Simulation summary

At the DD-PBE0 level, Cl on O's site in amorphous InGaZnO4 of low density (4.75 g/cm³) (mean over sites, Fermi level at the conduction band minimum, against ½Cl2 and ½O2) (remark: a learned potential made the glass; not checked against measurements; some of its traps are shallow in r2SCAN, and may ionise in a larger cell) shows an E^f (q = -1) of 1.17 eV.
According to optB88-vdW//rev-vdW-DF2, CH adsorbed at the Al-terminated γ-TiAl(110) surface (remark: the same calculation in rev-vdW-DF2 missed its lab check) has a formation energy (reference species: CH4(g), H2(g)) of 0.67 eV.
At the RPBE//rev-vdW-DF2 level, SiBr2I adsorbed on Si-terminated TaSi2(10-12) (remark: the same calculation in rev-vdW-DF2 missed its lab check; some starts fell apart, so it may be short-lived) shows a formation energy relative to HBr(g), SiH4(g), HI(g) and H2(g) of -2.22 eV.
According to DD-PBE0, amorphous indium zinc oxide (In:Zn = 2:1 in atomic ratio) with interstitial oxygen (at a site where it rests at charge 0 as a peroxide ion, with O bonded to Zn at 2.02 Å, In at 2.31 Å, and O bonded to In at 2.12 Å, Zn at 2.15 Å, Zn at 2.16 Å, Fermi level at the conduction band minimum, against ½O2) (remark: a learned potential made the glass; not checked against measurements, and a related check on crystals missed; a single hole may be bound too weakly; one site in one model; a lower form of another sort isn't counted) has an E^f (q = -1) of 0.60 eV.
According to HSE06 (relaxed in HSE06), self-trapped holes (a peroxide at charge +2) in amorphous In-Ga-Zn oxide (In:Ga:Zn = 2:3:1) (on atoms within a few Å of an O site at the top of the valence band, originally bonded to Ga at 1.86 Å, Zn at 1.88 Å, In at 2.06 Å, Fermi level at the conduction band minimum, against the perfect film) (remark: a learned potential made the glass; not checked against measurements, and a related check on crystals missed; one site in one model; includes a lasting rearrangement of the glass) has an E^f (q = +2) of 3.86 eV.
According to DFT (r2SCAN), O vacancy near the amorphous HfO2/amorphous InGaZnO4 interface (d = 5.1 Å from interface 1 into a-InGaZnO4, first shell 2 Ga / 1 In / 1 Zn, E_F = E_V (a-InGaZnO4), μ ref. O2 molecule) (remark: one site in one model; not checked against measurements) has a defect formation energy E_f for q = +1 of 2.93 eV and a defect formation energy E_f for q = 0 of 4.27 eV.
According to optB88-vdW//rev-vdW-DF2, cyclo-C(CC)CHCHCHCH_ads at the Mo(110) surface (remark: the same calculation in rev-vdW-DF2 missed its lab check) has a formation energy (reference species: CH4(g), H2(g)) of 5.94 eV.
At the r²SCAN+rVV10//rev-vdW-DF2 level, Ta(CH3C(CH2)CH3)(CH3)3Cl* on Al-terminated Al3Ta(110) (remark: the same calculation in rev-vdW-DF2 missed its lab check) shows a formation energy referenced to solid Ta and gas-phase CH4, HCl and H2 of 4.31 eV.
According to HISS, F_O in amorphous In-Ga-Zn-O (In:Ga:Zn = 10:1:1) (O site originally coordinated by two Ga (1.86, 1.87 Å) and one Zn (1.97 Å), Fermi level at the CBM, referenced to ½F2 and ½O2) (remark: a learned potential made the glass; not checked against measurements; one site in one model) has an E^f (q = +1) of -1.15 eV.
According to HISS, O vacancy near the amorphous HfO2/amorphous In2O3 interface (6.5 Å into a-In2O3 from interface 1, 4 In neighbors, E_F = E_VBM(a-In2O3), O2 molecule reference) (remark: one site in one model; a lower structure may be missing; not checked against measurements) has a defect formation energy E_f for q = +2 of -2.34 eV.
At the HSE06 (relaxed in HSE06) level, nitrogen substituting for oxygen in amorphous indium gallium oxide with In:Ga = 3:1 (E_F = E_C, relative to ½N2 and ½O2, O site with In neighbors at 2.13, 2.21, 2.31 and 2.64 Å in the pristine host) (remark: a learned potential made the glass; not checked against measurements, and a related check on crystals missed; one site in one model) shows an E^f (q = +1) of 5.40 eV, an E^f (q = 0) of 4.61 eV and an E^f (q = -1) of 4.36 eV.
At the DD-PBE0 level, amorphous gallium zinc oxide (Ga:Zn = 2:1 in atomic ratio) with interstitial fluorine (site occupied as fluoride at defect charge -1, F shared by two Ga cations 1.84 and 2.22 Å away, electron chemical potential at the CBM, ½F2 reference state) (remark: a learned potential made the glass; not checked against measurements; one site in one model) shows an E^f (q = -1) of -3.94 eV.
According to rev-vdW-DF2, CH3C(CH2)NCHC adsorbed on the Si-terminated NiSi2(111) surface (remark: this method missed its lab check) has a ΔE_f (vs. CH4(g), NH3(g), H2(g)) of 6.06 eV.
According to RPBE//rev-vdW-DF2, atomic O adsorbed on Ir(111) precovered with 7.4 O per nm² (1.61 nm² cell) (remark: the same calculation in rev-vdW-DF2 missed its lab check on clean surfaces) has a formation energy (reference species: H2O(g), H2(g)) of 1.59 eV.
According to hybrid DFT (HSE06), N on O's site in amorphous In-Ga-Zn oxide (In:Ga:Zn = 1:1:2) (at an O site originally bonded to Ga at 1.88 Å, Zn at 2.02 Å, Zn at 2.07 Å, Zn at 2.08 Å, Fermi level at the conduction band minimum, against ½N2 and ½O2) (remark: a learned potential made the glass; not checked against measurements, and a related check on crystals missed; a single hole may be bound too weakly; one site in one model; may include the glass's own relaxation) has an E^f (q = 0) of 4.68 eV.
At the r²SCAN+rVV10//rev-vdW-DF2 level, cyclic C(C(CH2)(CH3))CHCHC(CH2)CHCH adsorbed on Ru(0001) (remark: the same calculation in rev-vdW-DF2 missed its lab check) shows a formation energy (reference species: CH4(g), H2(g)) of 7.20 eV.